Calculated properties

beta-Si3N4 (P63/m), interstitial C, charge -1, spin 1/2, about Cs symmetry, nucleus: N with 3 Si at 1.73 to 1.74 Å, 3.47 Å from the atom with the most spin, mean of 2 alike by HSE => isotropic hyperfine parameter A_iso of ¹⁴N 2.58 MHz, b(¹⁴N) in A∥ = a + 2b 0.31 MHz, CQ(¹⁴N) -2.27 MHz, η 0.11, Voronoi spin population of the atom 0.006 electrons, s-orbital spin population in the atom's PAW sphere 0.001 electrons
gallium mononitride (GaN), interstitial H (H_i), charge 0, spin 1/2, about C3v symmetry, nucleus: N with 4 Ga at 1.94 to 1.96 Å, 2.43 Å from the atom with the most spin, mean of 3 alike by DD-PBE0 on HSE06 geometries (remark: this charge is never the stable one) => isotropic hyperfine parameter A_iso of ¹⁴N 9.51 MHz, b(¹⁴N) in A∥ = a + 2b 2.51 MHz, CQ(¹⁴N) -0.08 MHz, Voronoi spin population of the atom 0.044 electrons
wurtzite AlN (P63mc), Ge on N's site, charge +1, spin 1, about Cs symmetry, nucleus: N with 4 Al at 1.88 to 1.91 Å, 3.24 Å from the atom with the most spin by HSE => isotropic hyperfine parameter A_iso of ¹⁴N 4.44 MHz, b(¹⁴N) in A∥ = a + 2b 1.26 MHz, CQ(¹⁴N) 0.36 MHz, η 0.03, Voronoi spin population of the atom 0.050 electrons, s-orbital spin population in the atom's PAW sphere 0.004 electrons
sinoite (disilicon dinitride oxide), vacancy–vacancy complex (VO–VO), charge +1, spin 1/2, about Cs symmetry, nucleus: N with 3 Si at 1.70 to 1.75 Å, 1.7 Å from the atom with the most spin, mean of 2 alike by HSE (remark: this charge is never the stable one) => isotropic hyperfine parameter A_iso of ¹⁴N 17.3 MHz, b(¹⁴N) in A∥ = a + 2b 2.85 MHz, CQ(¹⁴N) -2.21 MHz, η 0.28, Voronoi spin population of the atom 0.056 electrons, s-orbital spin population in the atom's PAW sphere 0.006 electrons